Calculated properties

| Crystal | Symmetry | System | Theory | Remark | Result |
|---|---|---|---|---|---|
| Rb5SrK2Zn4Ge4 | P1 | small pair separation | PBEsol+D3(BJ) | doubtful: it includes the strain energy of another functional's geometry | pair interaction energy (negative = attractive) -0.186 eV |
| TiMo11 | Cmmm | - | PBEsol | - | lowest ω_opt(Γ) (< 0 if imaginary) 147.5 1/cm |
| Pd13B2 | P-1 | Pd-site Cd (site 6 of 7), on 1 of 26 sublattice sites | PBEsol | - | density of states within about 0.4 eV of the Fermi energy 0.846 states/eV per atom |
| TaWMo4RuIr | Pmm2 | - | r²SCAN | - | transverse elastic wave velocity in the polycrystal 2.950 km/s; ΘD (elastic) 393.5 K |
| Sr4Ir2Cd3In | Cm | - | PBEsol | - | density of states within about 0.4 eV of the Fermi energy 0.578 states/eV per atom; mixing energy relative to Sr2IrCd2 and Sr2IrIn2 in the C2/m structure -6.624 meV atom⁻¹ |
| TaRu3Ge2 | P4/mmm | - | PBEsol | - | bulk elastic modulus 253 GPa |
| MnAu4Ag(1 0 1) surface | P4/mmm | film thickness 9.4 Å | HSE06 | not the ground state; doubtful: it includes the strain energy of another functional's geometry | surface energy γ 1.1 J m-2 |
| K5AuP2(11-20) surface | R-3m | film thickness 13.9 Å | PBEsol | - | ionization potential 2.4 eV |
| Ti3CrC4 | R-3m | neutral C vacancy (next to 6 Ti), 32-atom supercell | HSE06 | - | density of states within about 0.4 eV of the Fermi energy 0.218 states/eV per atom; spin polarization near EF 33.79 %; net magnetic moment of the simulation cell (spin only) 8.144 μ_B; maximum spin magnetic moment on a single atom 2.218 μ_B |
| Ta7Mo | P2/m | Ta-site Nb (site 2 of 4), on 1 of 28 sublattice sites | MGGAC | - | density of states within about 0.4 eV of the Fermi energy 1.113 states/eV per atom |
| Hf5TiC6 | P-3m1 | neutral C vacancy (site 3 of 3), 36-atom cell, from the pure elements | r²SCAN+SOC | doubtful: it includes the strain energy of another functional's geometry | E_form 1.3 eV |
| Cr3Ru(1 1 0) surface | P4/mmm | film thickness 4.0 Å | r²SCAN | doubtful | density of states within about 0.2 eV of the Fermi energy 0.839 states/eV per atom; spin polarization near EF 56.11 %; maximum spin magnetic moment on a single atom 3.402 μ_B |